DFT results

formula & symmetry & system & method & remark & work function [eV] \\
\hline
CsCl-type CaPd(110) surface & - & 14.7 Å film & DFT-HSE06 & - & 3.05 \\
CsCl-type AlY(110) surface & - & 7.6 Å film & DFT-PBEsol & - & 3.72 \\
IrNi5 intermetallic & #38 & (010) surface, 3.8 Å film & DFT-r2SCAN & - & 4.49 \\
V3Ni2 intermetallic & #139 & (001) surface, 9.5 Å film & SCAN+rVV10 & - & 5.20 \\
RuB2 & - & (110) film, about 7 Å thick & DFT-r2SCAN & - & 5.37 \\
Pt5In intermetallic & - & (010) thin film, about 8 Å thick ({110} on the underlying cubic axes), with Rh for the outermost Pt & DFT-HSE06 & doubtful & 4.29 \\
HfNi2Cu & I4/mmm & (100) surface, 5.6 Å film & DFT-HSE06 & - & 4.00 \\
In3B2PAs4(010) surface & #44 & 7.6 Å film & DFT-r2SCAN & - & 4.57 \\
Ni3In4 & C2/m & (001) surface, 14.7 Å film & DFT-HSE06 & - & 4.21 \\
YSi2 & - & (110) film, about 8 Å thick, with Lu for the outermost Y & rev-vdW-DF2 & - & 4.10 \\
TiCoNi2Al2 intermetallic & - & (010) thin film, about 12 Å thick (on the ordered crystal's own axes), with Si for the outermost Al & DFT-HSE06 & - & 4.97 \\
Ca5ZnPb3 intermetallic & #193 & (10-10) surface, 8.1 Å film & vdW-DF3-opt1 & - & 4.12 \\
full-Heusler TiMn2Ge & Fm-3m & (110) surface, 8.2 Å film & vdW-DF-cx & doubtful & 4.22 \\
hafnium tantalum molybdenum silicide Hf2TaMoSi2 & #31 & (100) surface, 5.3 Å film & DFT-r2SCAN & - & 3.89 \\
ScGeTe & - & (100) thin film, about 10 Å thick (on the ordered crystal's own axes), with Se for the outermost Te & DFT-r2SCAN & doubtful: this method may have relaxed the cell to another structure than the given one & 4.66 \\
CrPd3Cu3 intermetallic & #176 & (0001) surface, 8.8 Å film & DFT-PBEsol & not the ground state & 4.99 \\